First-principles data

* tetragonal ScGa₂Al₅N₈ [P4̄2m]: PBE mean atomic volume 11.4 A^3/atom
* monoclinic Mn₂IrCo [C2/m]: r2SCAN (remark: not the ground state) density of states within about 0.2 eV of the Fermi energy 1.069 states/eV per atom, Fermi velocity averaged over the Fermi surface 2.596 10⁵ m/s, spin polarisation near the Fermi level 20.30 %, maximum atom-resolved spin moment 2.832 μB